Computed values

| crystal | system | method | remark | result |
|---|---|---|---|---|
| bilayer of a-ZrO2 on top of a-SiO2 | Zr atom (bonded to 7 O at 2.01 to 2.60 Å; 3.0 Å from the defect's centre; 0.8 Å into the amorphous ZrO2 from the interface) at an O vacancy (charge 0; 2.8 Å into the amorphous ZrO2 from the interface) in a stack | PBEsol ΔSCF on HSE06 geometries | atoms' shifts narrowly missed their lab check; one small model of the interface; includes a wider rearrangement of the stack; atoms move off their sites | Zr 3d CLS vs. mean BE inside defect-free a-ZrO2 -1.43 eV; initial-state Zr 3d CLS vs. the mean line of the defect-free a-ZrO2 interior -0.69 eV; Zr 3d final-state shift, referenced to the mean peak position in the interior of the pristine amorphous ZrO2 -0.74 eV |
| bilayer of a-ZrO2 on top of a-Al2O3 | Zr atom (bonded to 6 O at 2.04 to 2.31 Å; 3.6 Å from the defect's centre; 3.6 Å into the amorphous ZrO2 from the interface) at an O vacancy (charge +2; 4.2 Å into the amorphous ZrO2 from the interface) in a stack | r2SCAN ΔSCF on HSE06 geometries | atoms' shifts narrowly missed their lab check; one small model of the interface; includes a wider rearrangement of the stack; atoms move off their sites | Zr 3d binding energy shift with respect to the same atom without the defect 0.35 eV |
| orthorhombic Hf0.5Zr0.5O2(100) on amorphous SiO2 | Zr atom (bonded to 6 O at 2.07 to 2.28 Å; 2.2 Å from the defect's centre; 4.0 Å into the orthorhombic Hf0.5Zr0.5O2 from the interface) at an O vacancy (charge +1; spin moment 1 μB; 4.5 Å into the orthorhombic Hf0.5Zr0.5O2 from the interface) in a stack | r2SCAN ΔSCF on HSE06 geometries | atoms' shifts narrowly missed their lab check; one small model of the interface; the alloy is an ordered stand-in; the mean of any spin-split line; includes a move of the unpaired electrons, which photoemission may not show | Zr 3d binding energy shift with respect to the same atom without the defect -0.61 eV |